First-principles data

1. BaCuBiAs (P4/nmm), (100) surface, 6.5 Å film: DFT (PBEsol) (remark: doubtful) density of states within about 0.2 eV of the Fermi level 0.800 states/eV per atom
2. MnFeAs (P-62m, hexagonal): r2SCAN+rVV10 density of states within about 0.2 eV of the Fermi level 0.368 states/eV per atom, spin polarisation near the Fermi level 39.56 %, largest spin moment on one atom 3.503 μB; vs observed: MnFeAs (tetragonal, P4/nmm): ordered moment = 3.6 μB (for Mn, 290 K)
3. RbSr2O6I (R-3), Cl substituting for I, 1 in 4: hybrid DFT (HSE06) calculated widest gap near the Fermi level 3.818 eV, calculated gap between filled and empty levels 3.818 eV
4. YZnPS, neutral V_Zn center in a sheet, 32-atom host supercell, chemical potentials taken from the elemental phases: hybrid DFT (HSE06) (remark: doubtful: it includes the strain energy of another functional's geometry) formation energy 2.88 eV
5. MgZnTe2 (I-42d), (110) surface, 11.1 Å film: r2SCAN+rVV10 electron affinity 3.25 eV
6. BaMg6AgAu3 (Amm2): DFT (r2SCAN) mean distance from Au to its 8 nearest neighbours 2.856 Å
7. NaAg2Cl3 (I4/mmm), (001) surface, 16.4 Å film: r2SCAN+rVV10 surface energy 0.36 J/m2
8. Fr2Se (Fm-3m): PET-MAD-S 1.6 (machine-learned potential) shear modulus (Hill average) 4.79 GPa, Young's modulus (Hill average) 12.47 GPa, elastic constant C11 24.81 GPa, elastic constant C12 3.43 GPa, elastic constant C44 2.60 GPa, Poisson's ratio (Hill average) 0.303